RPBE on rescaled rev-vdW-DF2 geometries predicts that Rh in place of one Ni atom in the top plane of the ferromagnetic Ni(100) surface (remark: the same calculation in rev-vdW-DF2 missed its lab check on pure metals) has a substitution energy ΔE_sub (Rh source: solid Rh, Ni sink: bulk ferromagnetic Ni) of 0.03 eV and a ΔE_seg (this site minus the equivalent site at 5.2 Å depth) of -0.05 eV.
RPBE on rescaled rev-vdW-DF2 geometries gives Mo substituting for one Ti atom in the outermost layer of the Si/Ti-terminated C54-TiSi2(131) surface (lattice constants ordered a < b < c) (remark: the same calculation in rev-vdW-DF2 missed its lab check on pure metals) an E_f(Mo_Ti) with respect to solid Mo and Ti of 0.54 eV and a ΔE_seg (this site minus the equivalent site at 4.6 Å depth) of 0.41 eV.
r²SCAN+rVV10 on rescaled rev-vdW-DF2 geometries predicts that S in place of one Co atom 2.1 Å below the Al/Co-terminated CoAl(110) surface (S relaxes off the site) (remark: the same calculation in rev-vdW-DF2 missed its lab check on pure metals; the slab may have a lower magnetic state; metastable, as a structure with a displaced host atom lies lower) has a substitutional defect formation energy E_f (μ_S from gas-phase H2S minus H2, μ_Co from the ferromagnetic elemental solid) of 1.70 eV and a ΔE_seg (this site minus the equivalent site at 4.1 Å depth) of -1.45 eV.